amorphous InGaO_x (In/Ga = 1/2), O atom (neighbours Ga at 1.78 Å (which has 4 O), In at 1.97 Å (4 O); 2.92 Å from the defect) at an O vacancy (charge 0; the missing O was bonded to 2 In and 1 Ga; nearest metals In at 1.8 Å, Ga at 1.8 Å, In at 2.5 Å, Ga at 3.6 Å and Ga at 3.6 Å)
functional: r2SCAN ΔSCF
remark: not checked against measurements; a learned potential made the glass
ΔEB(O 1s) with respect to the pristine-film O average: -0.54 eV

clean m-ZrO₂(1̄11), O atom (in C9H21O3Ti; bonded to C and Ti, and to Zr of the surface; one of 2 alike) of reacted Ti(OiPr)4 (split into C9H21O3Ti (on O and Zr) and C3H7O (on Zr)), coverage = 0.56/nm2
functional: HSE06 ΔSCF on r2SCAN+rVV10 geometries
remark: not checked against measurements; other products may be lower
ΔBE of O 1s with respect to O bonded to C and Ti in isolated gas-phase titanium tetraisopropoxide: 0.39 eV

amorphous Al₂O₃ with an orthorhombic HfO₂(100) overlayer, O atom (bonded to 4 Al at 1.78 to 2.03 Å; 1.5 Å into the amorphous Al2O3 from the interface) in a stack
functional: PBEsol ΔSCF on HSE06 geometries
remark: atoms' shifts narrowly missed their lab check; one small model of the interface
O 1s XPS peak shift towards higher binding energy from the average position inside the amorphous Al₂O₃: -0.29 eV
initial-state shift ΔEB of the O 1s level relative to its mean in the interior of the amorphous Al₂O₃: -0.01 eV
final-state contribution to the O 1s core-level shift relative to the mean line inside the amorphous Al₂O₃: -0.28 eV

bare Pt(111), O atom (in OH; bonded to H, and to 2 Pt of the surface) of the adsorbed product of the step H2O → OH* + H* (H2O dissociates at a bond to H), coverage 0.94 per nm²
functional: PBEsol ΔSCF on r2SCAN+rVV10 geometries
remark: not checked against measurements; the program warned about the relaxation's electronic state; the product may have lower forms
EB(O 1s) + Φ(adsorbate-free surface) − EB(O 1s of O bonded to 2 H in gas-phase H₂O): -3.50 eV